{"formula": "monoclinic (NO)(B₂F₇)", "sg": "P2₁", "xc": "BSE on r2SCAN", "linear dichroism at the O 1s absorption edge [Mb]": 15.44, "BSE core-exciton binding energy of the first O K-edge peak [eV]": 8.6}
{"formula": "rhombohedral Cu(CO)(BF₄)", "sg": "R3m", "xc": "BSE on r2SCAN", "linear dichroism at the O 1s absorption edge [Mb]": 11.25, "BSE core-exciton binding energy of the first O K-edge peak [eV]": 7.2}